First-principles data

Within DFT-HSE06, triclinic CuWO4 [#2] (remark: with a line 91% as strong at 550 cm⁻¹) is found to have a position of the strongest IR peak (HSE06) of 781 cm^-1.
Ti5Mo3 [Pmm2] was studied in DFT-r2SCAN, where its heat of formation equals -0.04 eV per atom.
Within Boltzmann equation in r2SCAN, with Cd's mass set to 65.4, Cu2CdGeS4 [#121] (temperature: 300, mass of: Cd, mass: 65.4) is found to have an orientation-averaged phonon thermal conductivity at 300 K from the Boltzmann transport equation using r²SCAN and a modified mass for one element of 5.75 W/mK, a lattice thermal conductivity along the most conductive direction at 300 K (BTE, r2SCAN, atomic mass of one element changed) of 6.09 W/mK, a minimum over directions of the lattice thermal conductivity κl at 300 K from r2SCAN Boltzmann transport with mass substitution on one element of 5.07 W/mK, a ratio of κph along the most conductive direction to that along the least conductive at 300 K with one element assigned a different mass (Boltzmann transport, r²SCAN meta-GGA) of 1.20, a κ_lat (avg., isotopically pure, 300 K, r2SCAN-BTE, mass of one element modified) of 5.79 W/mK and a mean phonon Γ/ω at 300 K (r2SCAN BTE, atomic mass of one species altered) of 2.84 %.
Within DFT-HSE06, Hg2CdSe3 [#9] (temperature: 300) is found to have a κph at 300 K along the most thermally conductive direction, from the BTE at the HSE06 level of 0.91 W/mK, an average lattice thermal conductivity without isotope scattering at 300 K from the Boltzmann transport equation using HSE06 of 0.86 W/mK, a fraction of the scattering of heat-carrying phonons arising from four-phonon (4ph) processes in an HSE06 Boltzmann transport calculation at 300 K of 34.0 %, a phonon mean free path at 50% cumulative lattice thermal conductivity at 300 K (BTE, HSE06) of 39.5 nm, an a-axis lattice thermal conductivity at 300 K (BTE, HSE06) of 0.91 W/mK and a lattice thermal conductivity along the b axis at 300 K from the Boltzmann transport equation with HSE06 of 0.79 W/mK.
TiV3Ga2C2 [#156] was studied in DFT-r2SCAN, where its bulk modulus B0 equals 181 GPa.
TmTaB4 [#191] was studied in DFT-r2SCAN, where its heat of formation equals -0.86 eV per atom.
Within DFT-r2SCAN, Ba5Al9 [#166] is found to have a shear modulus of 30 GPa and an elastic modulus (E) of 72 GPa.
Na2Ba3 [I4/mmm] was studied in r2SCAN+rVV10, where its cell volume per atom equals 54.9 Å3/atom.
Within DFT-r2SCAN, Ti2VPd [#123] is found to have a D_calc of 6.84 g/cc, a formation energy ΔEcp relative to the most competing phases of 0 meV/atom, a cohesive energy (E_coh) of 4.88 eV per atom and a Fermi-level density of states of 0.84 per eV per atom.
Zr2Mo2C3 [C2/m] was studied in DFT-r2SCAN, where its shear modulus equals 115.2 GPa and its elastic modulus (E) equals 294 GPa.
Fe3NiP2 [#189] was studied in DFT-r2SCAN, where its maximum local magnetic moment equals 2.42 Bohr magnetons, its saturation magnetization equals 0.00 T, its modulus of the electron spin polarization P(EF) equals 0.00 % and its energy of the lowest non-ferromagnetic order relative to the ferromagnetic state equals -22 meV per magnetic atom.
CdZnSi2P4 [I-4] was studied in full matrix elements in PBEsol, on HSE06's bands, where its electron mobility calculated with full electron–phonon matrix elements equals 480 cm²/(V s).
Within DFT-r2SCAN, La5IrS4 [#87] is found to have a net spin moment of 0.00 μB/atom.
Within r2SCANh, ScAlO3 [#185] is found to have a heat of formation of -3.61 eV per atom.
Within r2SCAN+rVV10, HoSnBi [#63] is found to have a heat of formation of -0.67 eV per atom.
Ho2S [#62] was studied in DFT-r2SCAN, where its cell volume per atom equals 25.3 Å3/atom.
Ca3(BO3)2 [#167] was studied in r2SCANh, where its low-frequency dielectric constant equals 10.0.
Within DFT-r2SCAN, a (101)-oriented surface of aragonite CaCO3 [#62] is found to have a surface energy γ of 0.56 J/m^2. When CaCO3 (R-3c) is measured, the surface energy is 0.23 J/m² (single crystal, (101) face, low temperature, cleavage).
FeAs2O6 [#162] was studied in r2SCAN+U (remark: without scattering by spins), where its κph,a (300 K, r2SCAN+U BTE) equals 22.00 W/mK, its b-axis lattice thermal conductivity κl at T = 300 K from Boltzmann transport theory at the r²SCAN+U level equals 20.67 W/mK, its c-axis lattice thermal conductivity at 300 K from the Boltzmann transport equation with r2SCAN+U equals 9.29 W/mK, its lattice thermal conductivity along the most conductive direction at 300 K (BTE, r2SCAN+U) equals 22.00 W/mK and its average lattice thermal conductivity of the isotopically pure crystal at 300 K (BTE, r2SCAN+U) equals 17.37 W/mK.
Ba2YInSe5 [Cmc21] was studied in r2SCAN+rVV10, where its shear modulus equals 23 GPa and its elastic modulus (E) equals 58 GPa.
Within r2SCAN+U, CaNdAlO4 [#107] is found to have a bulk modulus B0 of 176 GPa.
Ca2Si5N8 [#9] was studied in DFT-HSE06, where its calculated energy band gap equals 4.69 eV. Measurements on Ca2Si5N8 (Cc) find an optical gap of 4.44 eV (monoclinic).
Within r2SCAN+rVV10, LiAcBi [#129] is found to have a cell volume per atom of 29.6 Å3/atom.
Within r2SCAN+U, TiGe2O6 [#136] is found to have a shear modulus of 138 GPa and an elastic modulus (E) of 348 GPa.